At the r2SCAN+D3(BJ) level, ordered GaI0.5Br0.5 in C2/m ((001) in-plane biaxial strain of -2.4%) shows a strain energy per atom of 6.938 meV/atom and a ⟨σ∥⟩ (tension positive) of -1.373 GPa.

At the PBEsol level, BiCsGeI6 in P312 (remark: without LO-TO splitting) shows a maximum zone-center phonon frequency (no LO-TO splitting) of 151 cm^-1.

According to LDA, FeHf3 in P4/mmm has an atomic volume of 17 Å3/atom.

At the r2SCAN level, Hf2N4Zr3 in P-3m1 ((0001) in-plane biaxial strain of +3%) shows an a of 3.317 Å, a c lattice constant of 12.92 Å, a density of 9.263 g/cm^3, a mean distance to the closest neighbouring atom of 2.295 Å, a shortest center-to-vertex distance in the Hf coordination polyhedron of 2.260 Å and a distance from hafnium to the furthest atom in its first coordination sphere of 2.294 Å.